Calculated properties

crystal, symmetry, case, method, remark, result
monoclinic HfO₂, -, "Si_{Hf}-Nb_{Hf} complex, μ_tot(q = -1) = 2 μB, μ_tot(q = -2) = 1 μB, q = -2 in a metastable atomic configuration", r2SCAN + one-dimensional multiphonon theory with HSE06 coupling, "from an extrapolated curve; such values missed their lab check badly, and real capture can be far faster", "direct nonradiative multiphonon electron capture cross section at T = 300 K, initial charge state -1 9.9e-19 cm²"
tetragonal TiSrO₃, -, "Hg_{Ti}, μ_tot(q = +1) = 1 μB, μ_tot(q = 0) = 0 μB, q = +1 in a metastable atomic configuration", HSE06 + one-dimensional multiphonon theory, "one charge is never the lowest (negative U); depends on the cell's size; may include a distortion of the host itself; other routes probably dominate; such values missed their lab check badly, and real capture can be far faster", "direct nonradiative multiphonon electron capture cross section at T = 300 K, initial charge state +1 1.3e-18 cm²; direct nonradiative multiphonon electron capture cross section at T = 150 K, initial charge state +1 3.8e-19 cm²; direct nonradiative multiphonon electron capture cross section at T = 450 K, initial charge state +1 4.2e-18 cm²; electron capture coefficient Cn at 300 K by direct multiphonon capture, initial charge state +1 1.4e-11 cm³/s; Eσ for electron capture near 300 K, initial charge state q = +1 0.07 eV"
c-Si, -, "Fᵢ-Sn_{Si} complex, μ_tot(q = 0) = 1 μB, μ_tot(q = -1) = 0 μB, q = 0 in a metastable atomic configuration", DD-r2SCAN + one-dimensional multiphonon theory with HSE06 coupling, "one charge is never the lowest (negative U); from an extrapolated curve; other routes probably dominate; such values missed their lab check badly, and real capture can be far faster", "direct nonradiative multiphonon electron capture cross section at T = 300 K, initial charge state 0 9.8e-23 cm²"
alpha-quartz SiO₂, P3₂21, "Zr_{Si}-As_{Si} complex, net spin moment: 1 μB for charge 0, 0 μB for charge -1", HISS + one-dimensional multiphonon theory with HSE06 coupling, "one charge is never the lowest (negative U); such values missed their lab check badly, and real capture can be far faster", "direct nonradiative multiphonon electron capture cross section at T = 300 K, initial charge state 0 5.1e-21 cm²"
alpha-Al₂O₃, -, "Hᵢ-Si_{Al} complex, μ_tot(q = +1) = 1 μB, μ_tot(q = 0) = 0 μB, q = +1 in a metastable atomic configuration", HSE06 + one-dimensional multiphonon theory, "one charge is never the lowest (negative U); such values missed their lab check badly, and real capture can be far faster", "hole capture cross-section σp at 300 K via direct multiphonon emission, defect charge q = 0 before capture 2.8e-19 cm²; hole capture cross-section σp at 150 K via direct multiphonon emission, defect charge q = 0 before capture 2.7e-19 cm²; hole capture cross-section σp at 450 K via direct multiphonon emission, defect charge q = 0 before capture 5.2e-19 cm²; direct multiphonon hole capture coefficient at 300 K for the defect in charge state 0 2.2e-12 cm³/s; local Arrhenius activation energy of the cross-section for capturing a hole at charge 0, near 300 K 0.02 eV"
wurtzite AlN, P63mc, "Ag on Al's site, net spin 3 μB at charge +1 and 2 μB at charge 0", DD-r2SCAN + one-dimensional multiphonon theory with HSE06 coupling, "such values missed their lab check badly, and real capture can be far faster", "hole capture cross-section σp at 300 K via direct multiphonon emission, defect charge q = 0 before capture 9.2e-20 cm²"
tetragonal SnO, -, "V_{O}, net spin moment: 0 μB for charge +2, 1 μB for charge +1", r2SCAN + one-dimensional multiphonon theory with HSE06 coupling, "one charge is never the lowest (negative U); the carrier changes its orbital on the way; near or past the s-wave limit, so it only shows fast capture; such values missed their lab check badly, and real capture can be far faster", "direct nonradiative multiphonon electron capture cross section at T = 300 K, initial charge state +2 1.9e-13 cm²"
ordered Hf₀.₅Zr₀.₅O₂, Pc, "Au_{Hf}, net spin moment: 1 μB for charge -2, 0 μB for charge -3", HSE06 + one-dimensional multiphonon theory, "it has rearranged away from the named sites; one vibration describes it poorly; depends on where the coupling is taken; such values missed their lab check badly, and real capture can be far faster", "direct nonradiative multiphonon electron capture cross section at T = 300 K, initial charge state -2 2.1e-21 cm²; direct nonradiative multiphonon electron capture cross section at T = 150 K, initial charge state -2 9.9e-23 cm²; direct nonradiative multiphonon electron capture cross section at T = 450 K, initial charge state -2 1.5e-20 cm²; electron capture coefficient Cn at 300 K by direct multiphonon capture, initial charge state -2 1.9e-14 cm³/s; Eσ for electron capture near 300 K, initial charge state q = -2 0.12 eV"
anatase TiO₂, -, "vanadium substituting for Ti, net spin moment: 0 μB for charge +1, 1 μB for charge 0", HSE06 + one-dimensional multiphonon theory, "the carrier changes its orbital on the way; from an extrapolated curve; such values missed their lab check badly, and real capture can be far faster", "direct nonradiative multiphonon electron capture cross section at T = 300 K, initial charge state +1 1.2e-14 cm²; direct nonradiative multiphonon electron capture cross section at T = 150 K, initial charge state +1 1.8e-14 cm²; direct nonradiative multiphonon electron capture cross section at T = 450 K, initial charge state +1 9.6e-15 cm²; electron capture coefficient Cn at 300 K by direct multiphonon capture, initial charge state +1 1.5e-07 cm³/s; Eσ for electron capture near 300 K, initial charge state q = +1 -0.01 eV"
4H-SiC, P63mc, "B on C's site, on the quasi-cubic site of C, net spin 1 μB at charge 0 and 0 μB at charge -1", r2SCAN + one-dimensional multiphonon theory with HSE06 coupling, "the carrier changes its orbital on the way; from an extrapolated curve; near or past the s-wave limit, so it only shows fast capture; such values missed their lab check badly, and real capture can be far faster", "hole capture cross-section σp at 300 K via direct multiphonon emission, defect charge q = -1 before capture 7.1e-13 cm²"
wurtzite ZnO, P63mc, "F on O's site next to a vacancy of Zn, net spin 1 μB at charge 0 and 0 μB at charge -1", HISS + one-dimensional multiphonon theory with HSE06 coupling, "such values missed their lab check badly, and real capture can be far faster", "direct nonradiative multiphonon electron capture cross section at T = 300 K, initial charge state 0 2.2e-19 cm²"
A-La₂O₃, -, "Sb_{La}, net spin moment: 0 μB for charge 0, 1 μB for charge -1", HSE06 + one-dimensional multiphonon theory, "one charge is never the lowest (negative U); from an extrapolated curve; such values missed their lab check badly, and real capture can be far faster", "direct nonradiative multiphonon electron capture cross section at T = 300 K, initial charge state 0 1e-19 cm²; direct nonradiative multiphonon electron capture cross section at T = 150 K, initial charge state 0 1e-22 cm²; direct nonradiative multiphonon electron capture cross section at T = 450 K, initial charge state 0 1.4e-18 cm²; electron capture coefficient Cn at 300 K by direct multiphonon capture, initial charge state 0 1.2e-12 cm³/s; Eσ for electron capture near 300 K, initial charge state q = 0 0.20 eV"
monoclinic ZrO₂, P2₁/c, "Pd_{Zr}, net spin moment: 0 μB for charge -2, 1 μB for charge -3", DD-r2SCAN + one-dimensional multiphonon theory with HSE06 coupling, "from an extrapolated curve; other routes probably dominate; such values missed their lab check badly, and real capture can be far faster", "direct nonradiative multiphonon electron capture cross section at T = 300 K, initial charge state -2 4.4e-21 cm²"
B1 MgO, -, "Rh_{Mg}, net spin moment: 0 μB for charge +1, 1 μB for charge 0", HISS + one-dimensional multiphonon theory with HSE06 coupling, "from an extrapolated curve; other routes probably dominate; depends on where the coupling is taken; such values missed their lab check badly, and real capture can be far faster", "direct nonradiative multiphonon electron capture cross section at T = 300 K, initial charge state +1 2.4e-17 cm²"
HfSiO₄, I4₁/amd, "Fe_{Hf}, μ_tot(q = +1) = 7 μB, μ_tot(q = 0) = 6 μB, q = 0 in a metastable atomic configuration", HSE06 + one-dimensional multiphonon theory, "the carrier changes its orbital on the way; from an extrapolated curve; such values missed their lab check badly, and real capture can be far faster", "hole capture cross-section σp at 300 K via direct multiphonon emission, defect charge q = 0 before capture 1.6e-17 cm²; hole capture cross-section σp at 150 K via direct multiphonon emission, defect charge q = 0 before capture 1.4e-18 cm²; hole capture cross-section σp at 450 K via direct multiphonon emission, defect charge q = 0 before capture 4.8e-17 cm²; direct multiphonon hole capture coefficient at 300 K for the defect in charge state 0 1e-10 cm³/s; local Arrhenius activation energy of the cross-section for capturing a hole at charge 0, near 300 K 0.08 eV"
argutite (GeO₂), -, "Fe_{Ge}, μ_tot(q = 0) = 2 μB, μ_tot(q = -1) = 3 μB, q = -1 in a metastable atomic configuration", HSE06 + one-dimensional multiphonon theory, "a lower electronic state was found; other routes probably dominate; such values missed their lab check badly, and real capture can be far faster", "hole capture cross-section σp at 300 K via direct multiphonon emission, defect charge q = -1 before capture 6.1e-21 cm²; hole capture cross-section σp at 150 K via direct multiphonon emission, defect charge q = -1 before capture 9.8e-21 cm²; hole capture cross-section σp at 450 K via direct multiphonon emission, defect charge q = -1 before capture 5.7e-21 cm²; direct multiphonon hole capture coefficient at 300 K for the defect in charge state -1 6.3e-14 cm³/s; local Arrhenius activation energy of the cross-section for capturing a hole at charge -1, near 300 K -0.01 eV"